Calculations on Ba3Ga3SbSi2O14 [P321] with DFT (r2SCAN) yield a total magnetic moment per atom of 0.00 μB per atom.